First-principles data

| compound | space group | system | experiment | method | remark | result |
|---|---|---|---|---|---|---|
| SiO₂ on strain-relaxed Si₀.₇₅Ge₀.₂₅(001) | - | Si atom (bonded to 4 O at 1.61 to 1.63 Å; 5.7 Å into the amorphous SiO2 from the interface) in a stack | - | HSE06 ΔSCF | atoms' shifts narrowly missed their lab check; one small model of the interface; the alloy is an ordered stand-in; the frozen core made Si's shifts 12% too large in test molecules; includes this model's interface dipole | core-level Si 2p binding-energy shift (relative to the mean line inside the Si0.75Ge0.25) 4.39 eV |
| the aqueous equilibrium CH3N4⁺ ⇌ CH2N4 + H⁺ | - | ligand, in any protonation state: tetrazolate | - | r2SCAN-D4/SMD//B3LYP-D4 with no outer waters and a literature proton hydration energy | the same calculation in ωB97M-V/SMD missed its lab check; the method's mean absolute error on like measurements is 3.4 log units | pKa at 25 °C -6.3 |
| Si(001) 2×1 surface, H-terminated away from the reaction site, with one P atom immediately beneath the site | - | reaction Ge2H6(g) → GeH3* + GeH3* (dissociative adsorption) at the two atoms of one dimer (bare Si and bare Si), 2.36 nm² cell | - | transition-state theory on HSE06-D3(BJ)//r2SCAN+rVV10 | r2SCAN+rVV10 missed its lab check on barriers; a lower path may exist | log10 of the rate of crossing the barrier in s⁻¹ (from the gas at 1 Torr, per free site, 400 °C) 1.4; log10 of the rate of crossing the barrier in s⁻¹ (from the gas at 1 Torr, per free site, 600 °C) 1.6; log10 of the rate of crossing the barrier in s⁻¹ (from the gas at 1 Torr, per free site, 800 °C) 1.8; log10 of the rate of crossing the barrier in s⁻¹ (from the gas at 1 Torr, per free site, 1000 °C) 2.0; log10 of the rate constant of crossing the barrier in s⁻¹ (from the adsorbed state, 400 °C) 7.7; log10 of the rate constant of crossing the barrier in s⁻¹ (from the adsorbed state, 600 °C) 8.9 |
| 180° DW on (101̄0) in wurtzite-type Ga₀.₈₃₃B₀.₁₆₇N | - | the zigzag inversion boundary IDB*, one random arrangement of 216 sites | - | PBEsol on r2SCAN+rVV10 geometries | not checked against measurements | wall energy 337 mJ/m²; mean barrier for the wall to move one step, held flat 560 mJ/m² |
| excess Ga atom dissolved in fluorosilicate glass (SiOF) at 7% F | - | charge +2, Fermi level at mid-gap, mean over cells' lowest sites | - | r2SCAN+rVV10 on r2SCAN geometries | not checked against measurements; the glass is a bond-switching model | solution energy (against bulk Ga) 4.21 eV; solution energy (against a free Ga atom) 1.18 eV |
| NiF2(110) | - | reaction Ni* + 2 F* + 2 Al(CH3)3(g) → Ni vacancy + Ni(CH3)2(g) + 2 AlF(CH3)2(g) at a top Ni atom (originally bonded to 5 F), 1.20 nm² cell | - | r2SCAN+rVV10 | this method missed its lab check on which materials etch; another spin state is close in energy | overall reaction energy per atom removed 3.80 eV |
| tetragonal pentaniobium trisilicide (Nb₅Si₃) | #140 | - | formation enthalpy = -451.9 kJ/mol (tetragonal, 298 K) | rev-vdW-DF2 | - | formation energy -0.65 eV/atom |
| zinc-blende Si₀.₅Ge₀.₅ | #216 | interstitial Fe atom (Feᵢ), an ordered alloy, charge +1, spin 3/2, about C3v symmetry, nucleus: Fe with 4 Si at 2.45 to 2.50 Å and 6 Ge at 2.77 to 2.85 Å, part of the defect and with the most spin | - | HSE | transition-metal guests' couplings missed their lab check; the orbital term is left out, and may be large | isotropic ⁵⁷Fe hyperfine coupling a -14.4 MHz; axial ⁵⁷Fe hyperfine coupling b (A∥ = a + 2b) 2.28 MHz |
| reaction Mo(EtCp)* → Mo(cyclo[C(CH2CH2)CHCHCHCH])* + H* on Mo(110) | - | - | - | rev-vdW-DF2 | this method puts whole depositions too far uphill | reaction energy (each species adsorbed separately) -0.45 eV |
| bare Ru(0001) slab | - | reaction C3H8ClSi* + H2O → SiMe3Cl + OH* at a full inhibitor layer of chlorotrimethylsilane (bound by SiMe3Cl → SiC3H8Cl* + ½ H2; 1.9 per nm²), 1.57 nm² cell | - | RPBE//r2SCAN+rVV10 | r2SCAN+rVV10 missed its lab check on layers' densities and losses; a barrierless path may exist; some of the layer's molecules broke further as it was packed; the reference surface relaxed to a lower form; the surface rearranged as it relaxed | transition-state energy (relative to the separated reactants) 1.06 eV |
| the reaction CH3N* → CH3* + N* on N/Ti-terminated TiN(100) | - | - | - | r2SCAN+rVV10//rev-vdW-DF2 | not checked against measurements | reaction energy (each species adsorbed separately) 1.12 eV |
| gas-phase formation of MoO₂(SiH₃)I and SiH₃I from MoO₂I₂ and Si₂H₆ by silylation | - | - | - | ωB97X-D3(BJ) | a species has a lower, rearranged form | reaction entropy at 298 K and 1 bar 16.4 J/(mol K); zero-point contribution to the reaction enthalpy 0.4 kJ/mol |